According to LC-ωPBE-D3(BJ)/SMD//B3LYP-D4, the aqueous acid hydrolysis with H₃O⁺ of the Zr–O bond of ZrF₃–OSi(OH)₃ (cluster model of Zr silicate) (3 additional explicit water molecules, 1 M etchant, hydrolysis) (remark: this method missed its lab check; the change with temperature is unreliable; B3LYP-D4 and ωB97M-V disagree, so the saddle may be misplaced; the metal has fewer neighbors than in many solids, so may react far more easily than its film; the metal may hold too few waters; ωB97M-V's barriers on metals are below measured ones; forms with a further bridge, which can be much lower, were left out) has a log₁₀(k_TST/s⁻¹) per bond (80 °C, [etchant] = 1 M) of 10.7 and a log₁₀(k_TST/s⁻¹) per bond (160 °C, [etchant] = 1 M) of 11.2.
At the PBE0-D3(BJ)/SMD//B3LYP-D4 level, Si-O bond breaking by H₂F₃⁻ (aqueous, SiO_xN_y cluster model Si(NH₂)₂(OH)-OSiH₃) (explicit solvation by 3 further H2O, 1 mol dm⁻³ etchant, by an associative mechanism) (remark: this method missed its lab check; the change with temperature is unreliable; probably overstates the barrier, as another protonated group would leave first) shows a log₁₀(k_TST/s⁻¹) per bond (80 °C, [etchant] = 1 M) of -0.1.
At the ωB97M-V/C-PCM//B3LYP-D4 level, the cleavage of the Si–H bond in SiH(SiH₃)F-H (Si cluster model) by aqueous OH⁻ (explicit solvation by 3 further H2O, 1 mol dm⁻³ etchant, by an associative mechanism) (remark: this method missed its lab check; the change with temperature is unreliable; another path, with a much lower barrier, may be taken instead; rough, as its top isn't a saddle) shows a log₁₀(k_TST/s⁻¹) per bond (80 °C, [etchant] = 1 M) of 6.2.
At the ωB97M-V/C-PCM//B3LYP-D4 level, the aqueous cleavage of the Si-F bond of Si(SiH3)3-F (a cluster model of silicon after a halogen's etch) by HO2⁻ (keeping its O-O bond) (explicit solvation by 3 further H2O, 1 mol dm⁻³ etchant, by an associative mechanism) (remark: this method missed its lab check; the change with temperature is unreliable; another of the molecules may react from a side branch more easily) shows a log₁₀(k_TST/s⁻¹) per bond (80 °C, [etchant] = 1 M) of 6.9.
According to ωB97M-V/C-PCM//B3LYP-D4, the cleavage of the Si–O bond by HF in water for the Si(OH)F₂-OSiH₃ cluster model of SiO₂ (1 extra explicit H2O, 1 M etchant, associative mechanism) (remark: this method missed its lab check; the change with temperature is unreliable) has a log₁₀(k_TST/s⁻¹) per bond (80 °C, [etchant] = 1 M) of 2.4.
At the ωB97M-V/C-PCM//B3LYP-D4 level, the aqueous cleavage of the Si-O bond of SiF3-OSiH3 (a cluster model of SiO2) by HF2⁻ (4 further explicit waters, etchant at 1 mol/L, associative path) (remark: this method missed its lab check; the change with temperature is unreliable) shows a log₁₀(k_TST/s⁻¹) per bond (80 °C, [etchant] = 1 M) of 7.1.
According to LC-ωPBE-D3(BJ)/SMD//B3LYP-D4, the aqueous cleavage of the Si-O bond of Si(CH=CH2)(CH3)2-OSiH3 (a cluster model of a silylated oxide or low-k film) by acid hydrolysis with H3O⁺ (3 additional explicit water molecules, 1 M etchant, direct pathway without adduct formation) (remark: this method missed its lab check; the change with temperature is unreliable; probably too high, as the hydronium must stay beside the bond) has a log₁₀(k_TST/s⁻¹) per bond (80 °C, [etchant] = 1 M) of -2.1 and a log₁₀(k_TST/s⁻¹) per bond (160 °C, [etchant] = 1 M) of -0.7.
According to r2SCAN-D4/SMD//B3LYP-D4, Zr–O bond cleavage in Zr(OH)₃-OZr(OH)₃ (ZrO₂ cluster model) by HF₂⁻ and NH₄⁺ in aqueous solution (reactants plus 3 explicit H2O, preformed etchant complex conc. 1 M, incoming group attaches to the metal first) (remark: this method missed its lab check; the metal has fewer neighbors than in many solids, so may react far more easily than its film; the metal may hold too few waters; ωB97M-V's barriers on metals are below measured ones; forms with a further bridge, which can be much lower, were left out) has a per-bond log10 TST rate (rate in s⁻¹) for 1 M preassociated etchant at T = 25 °C of 5.2.
According to LC-ωPBE-D3(BJ)/SMD//B3LYP-D4, aqueous-phase HF attack cleaving the W–N linkage of the WO₂(OH)-NHWO₂OH cluster representing an oxidized tungsten nitride surface (microsolvated by 3 extra waters, 1 mol/L etchant, metal binds the entering ligand first) (remark: this method missed its lab check; the change with temperature is unreliable; the metal has fewer neighbors than in many solids, so may react far more easily than its film; the metal may hold too few waters; ωB97M-V's barriers on metals are below measured ones; forms with a further bridge, which can be much lower, were left out) has a log₁₀(k_TST/s⁻¹) per bond (80 °C, [etchant] = 1 M) of 11.3.
At the DLPNO-CCSD(T)/CBS//B3LYP-D4 plus ωB97M-V/SMD solvation level, hydrolytic cleavage of the silicon–oxygen bond of the SiGe model compound SiH₂(GeH₃)-OH by H₃O⁺ in aqueous acid (explicit solvation by 3 further H2O, 1 mol dm⁻³ etchant, by an associative mechanism) (remark: this method missed its lab check; the change with temperature is unreliable; probably too high, as the hydronium must stay beside the bond) shows a log₁₀(k_TST/s⁻¹) per bond (80 °C, [etchant] = 1 M) of 3.7 and a log₁₀(k_TST/s⁻¹) per bond (160 °C, [etchant] = 1 M) of 3.9.
At the ωB97M-V/C-PCM//B3LYP-D4 level, the reaction Si(OSiH₃)(OH)₂-OH + HF + H₃PO₄ (aq, Si-O cleavage, SiO₂ cluster model) (reactants plus 3 explicit H2O, preformed etchant complex conc. 1 M, associative mechanism) (remark: this method missed its lab check; the change with temperature is unreliable) shows a per-bond log10 TST rate (rate in s⁻¹) for 1 M preassociated etchant at T = 80 °C of 1.4 and a per-bond log10 TST rate (rate in s⁻¹) for 1 M preassociated etchant at T = 160 °C of 1.4.
According to PBE0-D3(BJ)/SMD//B3LYP-D4, the aqueous cleavage of the In-O bond of In(OH)2(H2O)-OSn(OH)3 (a cluster model of an oxide of In, Ga, Zn or Sn, such as IGZO or ITO) by HCl (3 further explicit waters, etchant at 1 mol/L, its parts already together, a path on which the metal first binds the new group) (remark: this method missed its lab check; the metal has fewer neighbors than in many solids, so may react far more easily than its film; the metal may hold too few waters; ωB97M-V's barriers on metals are below measured ones; forms with a further bridge, which can be much lower, were left out) has a per-bond log10 TST rate (rate in s⁻¹) for 1 M preassociated etchant at T = 25 °C of 5.5.
According to r2SCAN-D4/SMD//B3LYP-D4, the rupture of the Si–N linkage of Si(NH₂)₃–NH₂ (a molecular model of silicon nitride) on reaction with the F⁻ ion in water (explicit solvation by 2 further H2O, 1 mol dm⁻³ etchant, by an associative mechanism) (remark: this method missed its lab check; the change with temperature is unreliable; ωB97M-V's Si-N barriers are far below those from measured etch rates) has a log₁₀(k_TST/s⁻¹) per bond (80 °C, [etchant] = 1 M) of 2.2.
According to PBE0-D3(BJ)/SMD//B3LYP-D4, the NH₃-aided aqueous reaction of water with the SiGe model cluster GeH(SiH₃)₂-SiH₃ that breaks the Ge–Si bond (3 additional explicit water molecules, 1 M etchant, direct pathway without adduct formation) (remark: this method missed its lab check; the change with temperature is unreliable; ωB97M-V's barriers for Ge and SiGe are far above those from measured etch rates) has a log₁₀(k_TST/s⁻¹) per bond (80 °C, [etchant] = 1 M) of -13.2.
According to LC-ωPBE-D3(BJ)/SMD//B3LYP-D4, OH⁻-induced splitting of ZrF₃-OZr(OH)₃ (ZrO₂ model cluster) at its Zr–O bond under aqueous conditions (3 additional explicit water molecules, 1 M etchant, hydrolysis) (remark: this method missed its lab check; the change with temperature is unreliable; the metal has fewer neighbors than in many solids, so may react far more easily than its film; the metal may hold too few waters; ωB97M-V's barriers on metals are below measured ones; forms with a further bridge, which can be much lower, were left out) has a log₁₀(k_TST/s⁻¹) per bond (80 °C, [etchant] = 1 M) of 3.2.
According to ωB97M-V/C-PCM//B3LYP-D4, the cleavage of the Zr–O bond by H₃PO₄ in water for the Zr(OH)₃-OZr(OH)₃ cluster model of ZrO₂ (microsolvated by 2 extra waters, 1 mol/L etchant, metal binds the entering ligand first) (remark: this method missed its lab check; the change with temperature is unreliable; another path, with a much lower barrier, may be taken instead; the metal has fewer neighbors than in many solids, so may react far more easily than its film; the metal may hold too few waters; ωB97M-V's barriers on metals are below measured ones; forms with a further bridge, which can be much lower, were left out) has a log₁₀(k_TST/s⁻¹) per bond (80 °C, [etchant] = 1 M) of 2.3 and a log₁₀(k_TST/s⁻¹) per bond (160 °C, [etchant] = 1 M) of 4.3.
According to LC-ωPBE-D3(BJ)/SMD//B3LYP-D4, HO₂⁻ cleavage of the Si–N bond in Si(NH₂)F₂–NHSiH₃ (Si3N4 cluster model) in aqueous solution, without O–O bond scission (explicit solvation by 3 further H2O, 1 mol dm⁻³ etchant, by an associative mechanism) (remark: this method missed its lab check; the change with temperature is unreliable; ωB97M-V's Si-N barriers are far below those from measured etch rates) has a log₁₀(k_TST/s⁻¹) per bond (80 °C, [etchant] = 1 M) of 6.3.
According to ωB97M-V/C-PCM//B3LYP-D4, aqueous HF₂⁻ attack on the Si-H bond in SiH(CH₃)₂-H as a cluster model of hydrogen-rich SiC or SiCO (3 additional explicit water molecules, 1 M etchant, direct pathway without adduct formation) (remark: this method missed its lab check; the change with temperature is unreliable) has a log₁₀(k_TST/s⁻¹) per bond (80 °C, [etchant] = 1 M) of -2.1.
At the ωB97M-V/C-PCM//B3LYP-D4 level, Si–O bond breaking in SiF₃-OSn(OH)₃ (a cluster representing tin silicate) via H₃O⁺-assisted hydrolysis in water (explicit solvation by 3 further H2O, 1 mol dm⁻³ etchant, by an associative mechanism) (remark: this method missed its lab check; the change with temperature is unreliable; a structure keeps a stray imaginary mode; the metal has fewer neighbors than in many solids, so may react far more easily than its film; the metal may hold too few waters; forms with a further bridge, which can be much lower, were left out) shows a log₁₀(k_TST/s⁻¹) per bond (80 °C, [etchant] = 1 M) of 5.9 and a log₁₀(k_TST/s⁻¹) per bond (160 °C, [etchant] = 1 M) of 6.9.
According to ωB97M-V/C-PCM//B3LYP-D4, the Ge–O bond-breaking reaction in acid hydrolysis of SiGe oxide with H₃O⁺(aq), modeled by the Ge(OH)₃-OSiH₃ cluster (1 extra explicit H2O, 1 M etchant, associative mechanism) (remark: this method missed its lab check; the change with temperature is unreliable; with so few waters the barrier may be far off) has a log₁₀(k_TST/s⁻¹) per bond (80 °C, [etchant] = 1 M) of 3.4 and a log₁₀(k_TST/s⁻¹) per bond (160 °C, [etchant] = 1 M) of 3.5.
At the r2SCAN-D4/SMD//B3LYP-D4 level, the cleavage of the Si–H bond in the silicon cluster model Si(SiH₃)₃–H by HF in aqueous solution (explicit solvation by 2 further H2O, 1 mol dm⁻³ etchant, by an associative mechanism) (remark: this method missed its lab check; the change with temperature is unreliable) shows a log₁₀(k_TST/s⁻¹) per bond (80 °C, [etchant] = 1 M) of -5.2.
According to LC-ωPBE-D3(BJ)/SMD//B3LYP-D4, the reaction SiF₃-OSi(OH)₃ + HO₂⁻ (aq, Si-O cleavage, anion O-O bond kept, SiO₂ cluster model) (explicit solvation by 3 further H2O, 1 mol dm⁻³ etchant, by an associative mechanism) (remark: this method missed its lab check; the change with temperature is unreliable) has a log₁₀(k_TST/s⁻¹) per bond (80 °C, [etchant] = 1 M) of 6.2.
At the LC-ωPBE-D3(BJ)/SMD//B3LYP-D4 level, the cleavage of the Ge–O bond by HF in water for the Ge(OH)₃-OGe(OH)₃ cluster model of GeO₂ (no additional explicit H2O molecules, 1 mol/L etchant, associative route) (remark: this method missed its lab check; the change with temperature is unreliable) shows a log₁₀(k_TST/s⁻¹) per bond (80 °C, [etchant] = 1 M) of 2.3.
According to r2SCAN-D4/SMD//B3LYP-D4, the aqueous cleavage of the Si-As bond of SiH2(OH)-AsH2 (a cluster model of arsenic-doped silicon) by water (helped by NH3) (explicit solvation by 3 further H2O, 1 mol dm⁻³ etchant, by an associative mechanism) (remark: this method missed its lab check; the change with temperature is unreliable) has a log₁₀(k_TST/s⁻¹) per bond (80 °C, [etchant] = 1 M) of 4.9.
At the LC-ωPBE-D3(BJ)/SMD//B3LYP-D4 level, the aqueous-phase hydrolysis of the Cd-Te linkage by water in the Cd(OH)(H₂O)₂-TeH cluster representing CdTe (hydrolyzed in pure water, 3 more waters included explicitly) (remark: this method missed its lab check; the change with temperature is unreliable; the metal has fewer neighbors than in many solids, so may react far more easily than its film; the metal may hold too few waters; ωB97M-V's barriers on metals are below measured ones) shows a common logarithm of the transition-state theory (TST) rate per bond per second in pure water at 80 °C of 3.1 and a common logarithm of the transition-state theory (TST) rate per bond per second in pure water at 160 °C of 3.1.
According to LC-ωPBE-D3(BJ)/SMD//B3LYP-D4, the aqueous cleavage of the Si-N bond of Si(NHSiH3)(OH)2-NHSiH3 (a cluster model of silicon nitride) by HF with H3PO4 (3 further explicit waters, etchant at 1 mol/L, its parts already together, associative path) (remark: this method missed its lab check; the change with temperature is unreliable; ωB97M-V's Si-N barriers are far below those from measured etch rates) has a per-bond log10 TST rate (rate in s⁻¹) for 1 M preassociated etchant at T = 80 °C of 5.2 and a per-bond log10 TST rate (rate in s⁻¹) for 1 M preassociated etchant at T = 160 °C of 4.5.
At the r2SCAN-D4/SMD//B3LYP-D4 level, the oxidative attack of aqueous H₂O₂, together with HCl, on the Ge–Si bond of the SiGe model cluster GeH(SiH₃)(OH)-SiH₃ (extra explicit H2O: 3, etchant: 1 M and preassociated, oxidation: multistep) (remark: this method missed its lab check; the change with temperature is unreliable; ωB97M-V's barriers for Ge and SiGe are far above those from measured etch rates) shows a per-bond log10 TST rate (rate in s⁻¹) for 1 M preassociated etchant at T = 80 °C of 0.1.
According to r2SCAN-D4/SMD//B3LYP-D4, the aqueous oxidation of the Si-Si bond of SiH2(OH)-SiH3 (a cluster model of silicon) by H2O2 with HF (3 further explicit waters, etchant at 1 mol/L, its parts already together, multistep oxidation) (remark: this method missed its lab check; the change with temperature is unreliable) has a per-bond log10 TST rate (rate in s⁻¹) for 1 M preassociated etchant at T = 80 °C of 3.5.
According to ωB97M-V/C-PCM//B3LYP-D4, the aqueous oxidation of the Si-H bond of SiH(SiH3)2-H (a cluster model of silicon) by H2O2 (1 further explicit water, etchant at 1 mol/L, multistep oxidation) (remark: this method missed its lab check; the change with temperature is unreliable) has a log₁₀(k_TST/s⁻¹) per bond (80 °C, [etchant] = 1 M) of -12.0.
At the LC-ωPBE-D3(BJ)/SMD//B3LYP-D4 level, the hydrolytic cleavage in water of the silicon–fluorine bond on a halogen-etched silicon surface modeled as a Si(SiH₃)₃–F cluster (cluster-continuum, 1 added explicit waters, pure H2O, direct pathway without adduct intermediate) (remark: this method missed its lab check; the change with temperature is unreliable) shows a common logarithm of the transition-state theory (TST) rate per bond per second in pure water at 80 °C of -3.5 and a common logarithm of the transition-state theory (TST) rate per bond per second in pure water at 160 °C of -1.9.
At the LC-ωPBE-D3(BJ)/SMD//B3LYP-D4 level, the aqueous cleavage of the Si-N bond of SiCl(OH)2-NHSiH3 (a cluster model of nitride with leftover Cl) by HF with HCl (reactants plus 3 explicit H2O, preformed etchant complex conc. 1 M, associative mechanism) (remark: this method missed its lab check; the change with temperature is unreliable; ωB97M-V's Si-N barriers are far below those from measured etch rates) shows a per-bond log10 TST rate (rate in s⁻¹) for 1 M preassociated etchant at T = 80 °C of 4.8.
According to PBE0-D3(BJ)/SMD//B3LYP-D4, H₃PO₄-assisted hydrolysis of the Si–O bond at SiF₂-O in ring SiF₂O(SiH₂O), a cluster model of strained SiO₂, in aqueous solution (explicit solvation by 3 further H2O, 1 mol dm⁻³ etchant, by an associative mechanism) (remark: this method missed its lab check; the change with temperature is unreliable; rough, as its top isn't a saddle) has a log₁₀(k_TST/s⁻¹) per bond (80 °C, [etchant] = 1 M) of 7.6 and a log₁₀(k_TST/s⁻¹) per bond (160 °C, [etchant] = 1 M) of 6.9.